Simulation summary

Mn2Co4Ga2C (I4/mmm)
functional: r2SCAN meta-GGA
reflectance (λ = 450 nm): 49 %
reflectance (λ = 550 nm): 50 %
reflectance (λ = 633 nm): 48 %
reflectance (λ = 650 nm): 48 %